Crystal, System, Theory, QTAIM (Bader) charge of the reacting As atom at the transition state [e], QTAIM (Bader) charge of the reacting Ga atom at the transition state [e], QTAIM (Bader) charge of the reacting P atom at the transition state [e], QTAIM (Bader) charge of the reacting H atom at the transition state [e]
bare GaAs(110) surface, "reaction PH2C(CH3)3(g) → PHC(CH3)3* + H* (dissociative adsorption; PHC(CH3)3 goes to the Ga atom and H to the As atom) at two bonded surface atoms (bare Ga and bare As), 1.35 nm² slab cell", r2SCAN+rVV10, -0.59, 0.74, 0.68, -0.01